Compound, Space group, Case, Theory, E_f [eV]
orthorhombic Hf2ZrNbN4 (hafnium zirconium niobium nitride), No. 65, "neutral C interstitial defect, 32-site supercell, all Δμ = 0 relative to the elemental phases", DFT-r2SCAN, 6.5